HISS predicts that In replacing Hf near the interface of an amorphous HfO2 layer on amorphous InGaZn4O7 (distance to interface 2 = 6.0 Å, in a-HfO2, O coordination number 6) (remark: one site in one model; shallow levels aren't counted) has an energetically favored charge state with the Fermi level at the top of the valence band of amorphous InGaZn4O7 of 1 e and a stable charge state with the Fermi level at the conduction band minimum of a-InGaZn4O7 of -1 e.